First-principles data

Formula, Symmetry, System, Theory, a-axis lattice constant [Å], Unit-cell parameter c [Å], Theoretical density [g/cm³], Mean nearest-neighbor separation [Å], min. Ru–1NN distance [Å], Maximum distance from Ru to its first-shell neighbors [Å], observed
hcp ruthenium metal, "P63/mmc, hexagonal", +2.25% biaxial strain in the (0001) plane, DFT-r2SCAN, 2.766, 4.217, 12.01, 2.645, 2.645, 2.766, "unstrained Ru (P63/mmc): a = 2.71 Å (surface lattice constant of (0001)); unstrained Ru (hcp, P63/mmc): density 12.2 g/cm³ (293 K)"